* Ge2SiC (R3m): r2SCAN+SOC density of states within about 0.2 eV of the Fermi level 0.128 states/eV per atom